With LDA, we obtain for Ta<sub>4</sub>TiPt<sub>3</sub> (Cmmm, #65) (remark: doubtful: it includes the strain energy of another functional's geometry) a ΔE<sub>f</sub> of -0.51 eV atom⁻¹.

Calculations on TaCoGe (P4<sub>2</sub>22, #93) with LDA (remark: doubtful: it includes the strain energy of another functional's geometry) yield a ΔE<sub>f</sub> of -0.15 eV atom⁻¹.

Calculations on Lu<sub>2</sub>ZnSi<sub>2</sub> (Immm, #71) with HSE06 yield a density of states N(E) averaged over approximately E<sub>F</sub> ± 0.2 eV of 0.467 states/eV per atom, a Hill shear modulus of 64.48 GPa, an E<sub>Hill</sub> of 156.9 GPa, a Poisson's ratio from the Hill-averaged bulk and shear moduli of 0.216, a longitudinal sound velocity v<sub>l</sub> (polycrystalline) of 4.676 km s⁻¹ and a transverse acoustic velocity v<sub>T</sub> in polycrystalline form of 2.813 km s⁻¹.

Calculations on Ag<sub>2</sub>NiAu (P4/mmm, #123) (at 3 GPa) with HSE06 (remark: doubtful: the average over energy may be far from the value at the Fermi level itself, and can even change the other way) yield a density of states N(E) averaged over approximately E<sub>F</sub> ± 0.2 eV of 0.380 states/eV per atom.

Calculations on Ba<sub>3</sub>As<sub>2</sub>P (P-62m, #189) with HSE06 (remark: doubtful: it includes the strain energy of another functional's geometry) yield a ΔE<sub>f</sub> of -1.22 eV atom⁻¹.

With HSE06, we obtain for K2ZrTiO6 (Cm) a CBM effective mass of 1.49 m0.

With TM, we obtain for UGa<sub>3</sub> (P4/mmm, #123) (remark: not the ground state) a density of states N(E) averaged over approximately E<sub>F</sub> ± 0.4 eV of 1.020 states/eV per atom and a largest on-site spin moment of 1.987 μ_B. As measured, UGa3 (Cu3Au type, Pm-3m) has an ordered moment of 0.72 μB (for U, 4.2 K, neutron diffraction).

With rev-vdW-DF2, we obtain for Hf4NbN4 (I4/m) a ΔE<sub>f</sub> of -1.80 eV atom⁻¹.

Calculations on CuBS<sub>2</sub> (P2<sub>1</sub>, #4) (+1.5% uniaxial strain along [001]) with r2SCAN yield a strain energy of 1.156 meV/atom and a uniaxial stress (+ tensile, − compressive) of 1.752 GPa.

With SCAN, we obtain for rutile GeO2 (P42/mnm) a computed minimum direct energy gap of 2.159 eV. In experiments on it, the band gap is 4.68 eV (rutile).

With PBEsol, we obtain for IrPd<sub>2</sub> (Pnma, #62) (on the lattice of CoPd2) a computed bandgap of 0.00 eV.

Calculations on Rh<sub>7</sub>Co (Fm-3m, #225) with optB86b-vdW (remark: not the ground state) yield a ΔE<sub>f</sub> of 0.03 eV atom⁻¹.

Calculations on ordered Hf<sub>0.8</sub>Zr<sub>0.2</sub>S<sub>1.8</sub>Te<sub>0.2</sub> (P3m1, #156) (-0.5% biaxial strain in the (0001) plane) with SCAN+rVV10 yield a computed bandgap of 0.00 eV.

With vdW-DF-C09, we obtain for InGa6Sb7 (R3m) a computed bandgap of 0.00 eV.

Calculations on GaBSbAs (Pmm2, #25) with TPSS yield a density of states N(E) averaged over approximately E<sub>F</sub> ± 0.2 eV of 0.049 states/eV per atom.

With SevenNet-0 (machine-learned potential), we obtain for CuGeF<sub>6</sub> (P-31c, #163) a c<sub>11</sub> of 55.11 GPa, a c<sub>12</sub> of 19.04 GPa, a c<sub>13</sub> of 19.37 GPa, a c<sub>33</sub> of 89.64 GPa and a c<sub>44</sub> of -19.14 GPa.

With r2SCAN, we obtain for Be<sub>8</sub>CoIrAl<sub>2</sub> (P-4m2, #115) (remark: doubtful) a CBM effective mass of 0.37 m0.

Calculations on NbWMn4 (P-3m1) with PBEsol yield a B<sub>0</sub> of 295 GPa.

With r2SCAN+rVV10, we obtain for Rh<sub>2</sub>NiCuAl<sub>4</sub> (Amm2, #38) a computed bandgap of 0.00 eV.

Calculations on CoNiInSb (Pmma, #51) (+3% biaxial strain in the (100) plane, other dimensions held) with PBEsol+DMFT yield a maximum dynamically screened moment of a d shell in the paramagnetic state of 0.605 μ_B, a max. instantaneous d moment of 1.487 μ_B and a mass enhancement factor of 2.010.

With PET-MAD-S 1.6 (machine-learned potential), we obtain for TiW<sub>2</sub>Cu (P4mm, #99) (remark: without LO-TO splitting) a highest Γ-point phonon frequency of 274 cm-1.

With r2SCAN, we obtain for NaCuIn2Se2Te2 (C2) a V/N of 30.3 Å3/atom.

Calculations on Ag<sub>6</sub>BiPO<sub>8</sub> (R3, #146) with PBEsol yield a density of states N(E) averaged over approximately E<sub>F</sub> ± 0.4 eV of 0.511 states/eV per atom.

With HSE06, we obtain for CuMoSe<sub>4</sub> (P-1, #2) a ΔE<sub>f</sub> of -0.18 eV atom⁻¹.